Computed values

Within a calculation of the electrons' pair interaction (RPA screening on LDA's bands, with Morel-Anderson retardation), Nb₂Ni₅ (space group Ibam) is found to have an effective Coulomb repulsion μ* at a phonon energy scale of 25 meV of 0.13. Within a calculation of the electrons' pair interaction (RPA screening on LDA's bands, with Morel-Anderson retardation), Ti₂CN (space group R-3m) is found to have an effective Coulomb repulsion μ* at a phonon energy scale of 25 meV of 0.09. Within a calculation of the electrons' pair interaction (RPA screening on LDA's bands, with Morel-Anderson retardation), Zr₂TiN₃ (space group Immm) is found to have an effective Coulomb repulsion μ* at a phonon energy scale of 25 meV of 0.11. Tb₂SeS (space group I4₁/amd) was studied in a calculation of the electrons' pair interaction (RPA screening on LDA's bands, with Morel-Anderson retardation), where its effective Coulomb repulsion μ* at a phonon energy scale of 25 meV equals 0.10.